Computed values

crystal, space group, method, magnetic moment [μ_B/atom]
cubic cesium molybdate (Cs₂MoO₄), "Fd3̄m, #227", r2SCAN, 0.0